* amorphous HfO2 with 6.7 OH per nm², reaction [C5H7O2]* + Hf(MeCp)2Me2 → Me* + [C5H7O2]Hf(MeCp)2Me* (Hf(MeCp)2Me2 = dimethylbis(methylcyclopentadienyl)hafnium) at a full inhibitor layer of acetylacetone (enol) (bound by Hacac + OH* → C5H7O2* + H2O; 3.3 per nm²), less one molecule per cell,, 1.19 nm² cell: ωB97M-V//r²SCAN+rVV10 (remark: not checked against measurements; one patch of a glass that a learned potential made) E(adsorbed products) − E(separated reactants) 0.31 eV
* O-covered TiN(111) (1 ML O in the sites the next N layer would occupy), 1/3 of the O carrying H, reaction O-H* + Ru(PhEt)(Et-chd) → O-Ru(PhEt)(Et-chd·H)* (Ru(PhEt)(Et-chd) = (1-ethyl-1,4-cyclohexadiene)(ethylbenzene)ruthenium), 0.93 nm² periodic slab model: RPBE//r²SCAN+rVV10 (remark: not checked against measurements) E(adsorbed products) − E(separated reactants) 1.91 eV
* (101) surface of α-cristobalite SiO2 with 4.9 Si–H bonds per nm², reaction Mo(PhEt)2 → Mo(PhEt)* + PhEt (Mo(PhEt)2 = bis(ethylbenzene)molybdenum), 1.63 nm² periodic slab model: rev-vdW-DF2//r²SCAN+rVV10 (remark: not checked against measurements) ΔE_r for non-interacting reactants going to non-interacting products 1.71 eV
* bare Cu(111) surface, reaction Ru(dmpd)2 → C14H21Ru* + H* (by C-H scission; Ru(dmpd)2 = bis(2,4-dimethylpentadienyl)ruthenium) at a full inhibitor layer of aniline (bound by aniline → C6H6N* + ½ H2; 5.4 per nm²), less one molecule per cell,, 1.48 nm² periodic slab model: optB88-vdW//r²SCAN+rVV10 (remark: not checked against measurements; a product has no bond to the surface, and might desorb) E(adsorbed products) − E(separated reactants) 0.87 eV
* bare Ru(0001), reaction Hf(NMe2)4 → C8H23HfN4* + H* (by C-H scission; Hf(NMe2)4 = tetrakis(dimethylamido)hafnium) at a full inhibitor layer of CF3C2H4SH (bound by CF3C2H4SH → C3H4SF3* + ½ H2; 5.7 per nm²), less one molecule per cell,, 1.57 nm² cell: r²SCAN+rVV10 (remark: not checked against measurements; a product has no bond to the surface, and might desorb; the reference layer relaxed to a lower form) E(adsorbed products) − E(separated reactants) 0.26 eV
* amorphous Si3N4 surface with 4.3 NH2 nm⁻² and 4.3 NH nm⁻², reaction [C8H17O3P]H* + Hf(NMe2)4 → [C8H17O3P]Hf(NMe2)3* + HNMe2 (Hf(NMe2)4 = tetrakis(dimethylamido)hafnium) at a full inhibitor layer of octylphosphonic acid (bound by OctPO3H2 + NH2* → PC8H18O3* + NH3; 4.3 per nm²), less one molecule per cell,, 1.16 nm² periodic slab model: HSE06-D3(BJ)//r²SCAN+rVV10 (remark: not checked against measurements; its edge-sharing tetrahedra may be unusually reactive; one patch of a glass that a learned potential made; the reference layer relaxed to a lower form; the slab has a lower form) E(adsorbed products) − E(separated reactants) -0.15 eV, ΔE_r for non-interacting reactants going to non-interacting products 0.39 eV
* amorphous MoO3 with 4.1 OH per nm² (a model of molybdenum's native oxide), reaction [C2H5O]* + Ru(tmm)(CO)3 → [C2H5O]Ru(tmm)(CO)2* + CO (Ru(tmm)(CO)3 = tricarbonyl(trimethylenemethane)ruthenium) at a full inhibitor layer of ethanol (bound by EtOH + OH* → C2H5O* + H2O; 3.4 per nm²), less one molecule per cell,, 1.46 nm² cell: rev-vdW-DF2//r²SCAN+rVV10 (remark: not checked against measurements; one patch of a glass that a learned potential made) E(adsorbed products) − E(separated reactants) 1.08 eV, ΔE_r for non-interacting reactants going to non-interacting products 1.23 eV
* bare W(110), reaction [C6H12BO2]* + MoCl5 → Cl* + [C6H12BO2]MoCl4* at a full inhibitor layer of pinacolborane (bound by HBpin → BC6H12O2* + ½ H2; 2.7 per nm²), 1.48 nm² cell: optB88-vdW//r²SCAN+rVV10 (remark: not checked against measurements; other bonds change too) E(adsorbed products) − E(separated reactants) -4.15 eV